Calculated properties

Compound, Symmetry, Functional, Density of electronic states at εF [per eV per atom]
Pd1 Ru1 Sb6, C2/m, r²SCAN+rVV10, 0.014
Cr2 Mo1 V3, P4/mmm, r2SCAN, 0.84
Cr1 Cu1 Te4, P2/m, r²SCAN+rVV10, 0.26
In7 Y1, Fm3̄m, r2SCAN, 0.45
MnCu6Au12, R-3, r2SCAN, 0.26
Ag2 Ni2 O5, Fmmm, r²SCAN+U, 0.34
Ag1 Bi1 Te2, R3̄m, r²SCAN+rVV10, 0.036
Co1 Mg1 Ni1 Zr1, F4̄3m, r2SCAN, 0.42
Al3 Cu1 Pd2, P3̄m1, r2SCAN, 0.21
Ag1 Ba1 Sn2, Cmcm, r2SCAN, 0.35
Fe1 Mn3 N1, Cmmm, r2SCAN, 0.50
Ir1 La5 Sb2, Pnma, r²SCAN+rVV10, 0.70
Hg1 Re1 Ti2, P4/mmm, r2SCAN, 0.67
Al1 Pd4 Zn1, Pnma, r2SCAN, 0.35
Al1 Pd6 Y1, P4/mmm, r2SCAN, 0.60
K2 Mn1 Te6 U2, C2/m, r²SCAN+rVV10, 0.18